Calculated properties

an isolated pair of neutral H and Pb atoms, lowest electronic state found, head-on collision, by centre-of-mass energy
functional: scalar-relativistic CCSD(T)
remark: not checked against measurements; lacks spin-orbit coupling, which matters here
distance of closest approach at 1 eV: 1.277 angstrom
distance of closest approach at 3 eV: 1.190 angstrom
distance of closest approach at 10 eV: 1.017 angstrom
distance of closest approach at 30 eV: 0.804 angstrom
distance of closest approach at 100 eV: 0.567 angstrom

an extra Pd atom in amorphous W2N, relaxed from the largest voids, mean over sites
functional: r²SCAN
remark: not checked against measurements; a learned potential made the glass
heat of solution relative to bulk Pd: 0.36 eV

pentamolybdenum trisilicide (Mo$_5$Si$_3$) (I4/mcm, no. 140), off-center substitutional Cl at the Mo site, Mo-16k site
functional: RPBE
remark: not checked against measurements
relative formation energy of Cl (most stable site = 0) under extreme Mo-rich conditions, at which a native defect forms at no energy cost: 1.00 eV
relative formation energy of Cl (most stable site = 0) under extreme Si-rich conditions, at which a native defect forms at no energy cost: 0.03 eV
relative formation energy of Cl (most stable site = 0) at chemical potentials midway between the two limits: 0.03 eV

hydroxylated monoclinic ZrO2(-111), with 4.5 bridging OH per nm², reaction Mo(CO)6 → MoC6O6* (in which its C bonds to the surface's O), 1.33 nm² cell, gas at 10 Pa
functional: transition-state theory on optB88-vdW//r2SCAN+rVV10
remark: r2SCAN+rVV10 missed its lab check on sticking probabilities; with estimated vibrations
common logarithm of the forward reaction rate coefficient (per second, from the adsorbed state) at 250 °C: 4.4

pair of neutral Fe and Pb atoms in vacuum, state: lowest found, energy reference: free atoms
functional: scalar-relativistic ωB97M-V
remark: not checked against measurements; lacks spin-orbit coupling, which matters here
interaction energy at a separation of 1.6 Å: 14.83 eV
interaction energy at a separation of 1.8 Å: 5.571 eV
interaction energy at a separation of 2 Å: 1.342 eV
interaction energy at a separation of 2.2 Å: -0.399 eV
interaction energy at a separation of 2.4 Å: -1.000 eV

aluminum nitride (AlN), complex of H at an interstitial site and O at the N position, charge 0, atom: N with 4 Al at 1.85 to 1.91 Å, 2.3 Å from the defect
functional: r²SCAN
ground-state partial charge on nitrogen from Bader analysis: -2.38 e
N Bader charge variation ΔQ with respect to the perfect lattice: 0.02 e

gas-phase dissociation GeEt2Cl2 → GeEtCl2 + C2H5
functional: r2SCAN-D4//ωB97X-D3(BJ)
remark: not checked against measurements
bond cleavage energy at 0 K: 2.89 eV

amorphous InGaZnO4 of low density (5.53 g/cm³), O atom (bonded to 1 In and 2 Zn; 3.51 Å from the defect) at an O vacancy (charge +2; the missing O was bonded to 1 Ga and 3 Zn; nearest metals Ga at 2.3 Å, Zn at 2.6 Å, Zn at 3.1 Å, Zn at 3.5 Å and Ga at 3.6 Å)
functional: r²SCAN
remark: not checked against measurements; a learned potential made the glass; without the cell's charged background, about 0.2 eV higher per unit of positive charge; with the core hole its sign may differ
O 1s binding energy shift in the initial-state approximation, relative to the O mean in the pristine film: -0.50 eV
O 1s BE shift (initial state only, same atom, defective minus pristine): 0.21 eV

gaseous SnCl4, name: tin tetrachloride
functional: PBE0-D3(BJ)//ωB97X-D3(BJ)
remark: not checked against measurements
vertical ionization energy: 11.60 eV
adiabatic ionisation energy: 11.07 eV
EA_v: 1.40 eV
adiabatic electron affinity (AEA): 2.50 eV
first VDE of the corresponding monoanion: 3.69 eV

a-Si$_3$N$_4$ slab terminated by NH$_2$ (4.3 nm⁻²) and NH (4.3 nm⁻²), reaction N-H* + Hf(MeCp)2Me2 → N-Hf(MeCp)2Me* + CH4 (Hf(MeCp)2Me2 = dimethylbis(methylcyclopentadienyl)hafnium) at a full inhibitor layer of acetic acid (bound by AcOH + NH2* → C2H3O2* + NH3; 4.3 per nm²), less one molecule per cell,, lateral cell area: 1.16 nm²
functional: ωB97M-V//r2SCAN+rVV10
remark: not checked against measurements; its edge-sharing tetrahedra may be unusually reactive; one patch of a glass that a learned potential made; the slab has a lower form
E$_{TS}$ − E(separated reactants): 0.88 eV
inhibitor-induced shift in transition-state energy (inhibited minus uninhibited surface, each at its best site): 0.69 eV
energy change of reaction from isolated reactants to adsorbed products: -1.01 eV
ΔE$_r$ for non-interacting reactants going to non-interacting products: -0.78 eV

α-cristobalite SiO$_2$(101) with 4.9 Q³ silanols/nm², O atom (in Cl3H2HfO3Sn; bonded to Sn and Hf; accepting an H bond from O) of the adsorbed product of the step Sn-O-H* + HfCl4 → Sn-O-HfCl3* + HCl (earlier: SnCl4 binds at O-H and loses Cl as HCl, then H2O replaces the grafted group's Cl with OH, releasing HCl (three times)), θ = 0.61 nm⁻²
functional: r2SCAN ΔSCF on r2SCAN+rVV10 geometries
remark: not checked against measurements; the product may have lower forms
O 1s core-level shift with respect to O bound to 2 H atoms in gaseous H$_2$O: -3.17 eV
initial-state O 1s chemical shift referenced to O bonded to 2 H atoms in the free H$_2$O molecule: 0.52 eV
screening term in ΔE$_B$(O 1s) relative to O bound to 2 H in H$_2$O(g): -3.69 eV

the reaction CCHCHO* → CCHCO* + H* on Co(0001)
functional: harmonic transition-state theory on rev-vdW-DF2
remark: this method missed its lab check on barriers
log₁₀ of the forward rate constant k$_f$ (s⁻¹) at 200 °C: 9.0
log₁₀ of the forward rate constant k$_f$ (s⁻¹) at 300 °C: 9.7
log₁₀ of the forward rate constant k$_f$ (s⁻¹) at 400 °C: 10.1
log10 of the reverse reaction rate per site in s⁻¹ at unit coverages and 300 °C: 8.9

gaseous 1,4-C6H4(NH2)2, name: 1,4-diaminobenzene
functional: PBE0-D3(BJ)//ωB97X-D3(BJ)
vertical ionization energy: 7.01 eV
adiabatic ionisation energy: 6.48 eV

aqueous [GeF(OH)4]⁻, trigonal bipyramidal, singlet
functional: B3LYP-D4/C-PCM with no outer waters
highest harmonic vibrational frequency: 3800 1/cm

wurtzite Al$_{0.83}$Sc$_{0.17}$N alloyed with Lu at 2.08% of the cation sites, relaxed lattice parameters and positions (zero stress), one Al$_{39}$Sc$_8$LuN$_{48}$ SQS, no configurational averaging
functional: PBEsol
remark: the same calculation in r2SCAN+rVV10 missed its lab check
k$_t$^2: 13.6 %

bixbyite indium oxide (Ia$\bar{3}$, no. 206), oxygen–indium divacancy, charge 0, spin 1/2, on the In site with 6 O at a mean 2.19 Å, about C1 symmetry, nucleus: In with 6 O at 2.13 to 2.25 Å, 2.25 Å from the atom with the most spin
functional: PBEsol on HSE06 geometries
remark: this charge is never the stable one
integrated spin magnetization in the atom's Voronoi volume: -0.006 electrons

amorphous oxide with a metal composition of In:Ga:Zn = 2:1:1, In atom (bonded to 5 O; 3.81 Å from the defect) at interstitial H (charge -1; as H on metal; nearest metals In at 1.9 Å, In at 2.0 Å, Ga at 3.2 Å, Ga at 3.3 Å and In at 3.3 Å)
functional: r²SCAN
remark: not checked against measurements; a learned potential made the glass; usually not the lowest form at this charge; without the cell's charged background, about 0.2 eV higher per unit of positive charge; with the core hole its sign may differ
In 1s binding energy shift in the initial-state approximation, relative to the In mean in the pristine film: 0.04 eV
In 1s BE shift (initial state only, same atom, defective minus pristine): -0.09 eV

polar orthorhombic (Pca21) HfO2 with La on 6.25% of the cation sites, compensating vacancies on 1.56% of the O sites and uncompensated vacancies on 3.12% of the O sites, stress-free, one quasi-random Hf30La2O61 cell
functional: r2SCAN+rVV10
La effective coordination number: 6.1
average bond length of La: 2.411 angstrom
Hf effective coordination number: 6.5
average bond length of Hf: 2.129 angstrom
O effective coordination number: 3.3
average bond length of O: 2.133 angstrom

CHCNH adsorbed on Rh(111)
functional: r2SCAN+rVV10//rev-vdW-DF2
remark: the same calculation in rev-vdW-DF2 missed its lab check; the slab's lower magnetic state isn't used
energy of formation from CH$_4$(g), NH$_3$(g) and H$_2$(g): 2.82 eV

pair of neutral K and Ba atoms in vacuum, state: lowest found, energy reference: free atoms
functional: scalar-relativistic CCSD(T)
remark: not checked against measurements
interaction energy at a separation of 0.4 Å: 3329.5 eV
interaction energy at a separation of 0.45 Å: 2432.5 eV
interaction energy at a separation of 0.5 Å: 1818.5 eV
interaction energy at a separation of 0.6 Å: 1038.2 eV
interaction energy at a separation of 0.7 Å: 631.0 eV
interaction energy at a separation of 0.8 Å: 410.7 eV

inward hopping of O atoms at the RhAl(110) surface with Al/Rh termination, 5.3 oxygen adatoms per square nanometer (4 per cell), all left on the surface but the most weakly bound, which moves from its best surface site to its best buried site no deeper than 2.15 Å
functional: BEEF-vdW + harmonic transition-state theory on rescaled rev-vdW-DF2 geometries and vibrations
remark: not checked against measurements
log₁₀(k/s⁻¹) at 200 °C: -11.8
log₁₀(k/s⁻¹) at 300 °C: -7.5
log₁₀(k/s⁻¹) at 400 °C: -4.5

titanium nitride (TiN) (Fm$\bar{3}$m, no. 225), vacancy-mediated migration of Mo, substituting for Ti, as a complex with a vacant Ti site
functional: RPBE on r2SCAN geometries
remark: not checked against measurements; activation energies built on it missed their lab check
E$_m$ (3D): 3.93 eV
maximum saddle-point energy of the dopant-moving jumps, with the lowest dopant–vacancy pair as zero: 3.93 eV

Pca2_1 Hf$_{0.5}$Zr$_{0.5}$O$_2$ (101) slab in vacuum (7 cation layers), polarization along the c axis, alternating Hf/Zr layers, bare surfaces
functional: r2SCAN+rVV10
remark: not checked against measurements
mean bond distance from O to its 2 nearest-neighbor cations at the surface the polarization points away from: 1.99 angstrom
mean QTAIM charge of O coordinated by 2 cations at the negative-polarization surface: -1.24 e
mean bond distance from O to its 3 nearest-neighbor cations at the surface the polarization points away from: 2.14 angstrom
mean QTAIM charge of O coordinated by 3 cations at the negative-polarization surface: -1.31 e

a stack of pseudomorphic Al0.5Ga0.5N on GaN(0001), interface 2, the N face, (000-1), of GaN against Al0.5Ga0.5N
functional: TASK
remark: the alloy is an ordered stand-in; the same calculation in HSE06 missed its lab check
valence band offset (VBM of GaN less that of Al0.5Ga0.5N): 0.36 eV

first-order saddle point along the gas-phase oxidative-addition pathway from MoCl$_4$ + SiH$_4$ to MoH(SiH$_3$)Cl$_4$, on the singlet potential energy surface
functional: ωB97X-D3(BJ)
abs(ν$_{imag}$): 72 1/cm
Cl–Si bond length (additional bond between the reactants): 2.83 angstrom
MBO(Cl–Si) for the additional bond between reactants 1 and 2: 0.12
net charge of the first reactant fragment from Hirshfeld population analysis: 0.02 e

dihafnium silicide (Hf$_2$Si) (I4/mcm, no. 140), silicon atoms randomly occupying hafnium lattice sites, defect-to-lattice-site ratio 6.2:100, corresponding to 9% of the hafnium positions
functional: PBEsol
typical nearest-neighbour Si–Si separation: 2.53 angstrom
typical nearest-neighbor distance from Si to Hf: 2.73 angstrom
typical nearest-neighbour Hf–Hf separation: 2.90 angstrom

bond scission of adsorbed CH$_3$C(CH$_3$)OH that gives CH$_3$C(CH$_2$)OH* and H* on iridium (111)
functional: r2SCAN+rVV10//rev-vdW-DF2
remark: the same calculation in rev-vdW-DF2 missed its lab check
energy barrier for the surface reaction from the adsorbed initial state: 0.42 eV

cubic yttrium oxide, vanadium at the Y position, 24d site, 6-fold O coordination, mean distance 2.28 Å
functional: DD-RSH-CAM
remark: a further charge may be stable; this method missed its lab check
highest thermodynamically stable charge state: 2 e

wurtzite Al$_{0.67}$Sc$_{0.33}$N alloyed with In at 8.33% of the cation sites, relaxed lattice parameters and positions (zero stress), one Al$_{28}$Sc$_{16}$In$_4$N$_{48}$ SQS, no configurational averaging
functional: r2SCAN+rVV10
remark: not checked against measurements
a: 3.293 angstrom
lattice constant c: 5.071 angstrom

ScBr$_3$ adsorbed on the ScSi (010) face terminated by scandium and silicon (c axis shortest, b axis longest)
functional: RPBE//rev-vdW-DF2
remark: the same calculation in rev-vdW-DF2 missed its lab check; the program warned about an electronic state
adsorption energy E$_{ads}$ (negative = bound): -2.83 eV
formation energy (reference species: Sc(s), HBr(g), H$_2$(g)): -7.29 eV

titanium-doped ZrO$_2$ in the polar Pca2_1 phase, Ti on 12.5% of cation sites, (111)-oriented film at +2% biaxial strain, single Zr$_{28}$Ti$_4$O$_{64}$ special quasirandom structure
functional: r²SCAN
remark: not checked against measurements; the polar phase is strongly distorted
mean static k value at fixed strain: 36.8
film k value (static, out-of-plane, fixed strain): 40.5
mean optical dielectric constant: 5.14
ε$_{11}$^S (static, a = long axis): 22.7
static dielectric constant along b at fixed strain: 40.1
static k value along the polar c axis at fixed strain: 47.6

Al3Sc (Pm-3m), Pd on Sc's site at the coherent twin boundary on (111), a mirror twin, relative to its site in the bulk
functional: RPBE on rescaled r2SCAN geometries (VASP)
remark: not checked against measurements; the reference site may not be converged; a lower structure may be missing
site energy at 0.0 Å from the fault center with 12 Al neighbors: -0.054 eV
site energy at 2.3 Å from the fault center with 12 Al neighbors: -0.202 eV